Pd₂IrSe₂ in Ibam by r2SCAN => principal EFG component V_zz at the Ir site 9.16 ×10²¹ V/m², η of the EFG at Ir 0.28, absolute value of the nuclear quadrupole coupling constant of iridium 181 MHz, highest NQR transition frequency for Ir 91.6 MHz
CoSn in P6/mmm by r2SCAN => largest sphere-integrated spin magnetisation 1.11 μB
IrBrCl6 in C2/c by r2SCAN+rVV10 => magnitude of m_s(Ir) with SOC 0.64 μB
Mn₆NiPdN₂ in P4/mmm by r2SCAN + spin-orbit coupling => MCA constant -0.068 MJ/m³, magnetocrystalline energy -0.0086 meV per magnetic atom